DFT results

Compound, System, Method, Remark, Activation barrier from the adsorbed reactant [eV]
reaction Ru(CH2CHCHCH2)(PhEt)* → Ru(cyclo[C(CHCH3)CHCHCHCHCH])(CH2CHCHCH2)* + H* on Ru(0001) precovered with 7.5 H per nm², "1.59 nm² cell, PhEt: ethylbenzene", rev-vdW-DF2, this method missed its lab check on clean surfaces' barriers; a bond is so stretched that an adsorbate may be little more than its pieces, 0.45